First-principles data

## Ga₄Se₃S in #156
rSCAN results
calculated band gap: 1.38 eV

## Ti₂CaBaO₆ in #123
RPBE results
calculated band gap: 1.85 eV